Calculated properties

GLLB-SC run on WMo3S2Se6 (No. 8), biaxially strained by -1.5% in the (100) plane (remark: doubtful) finished: effective mass of electrons = 0.55 m₀
DFT-PBE run on NaBr (No. 221), same cell size and shape as NaCl finished: effective mass of electrons = 0.28 m₀
DFT-PBEsol run on ScInN2 (No. 166) finished: effective mass of electrons = 0.70 m₀
DFT-PBE run on Ba2CaHf3O9 (Amm2) finished: effective mass of electrons = 0.61 m₀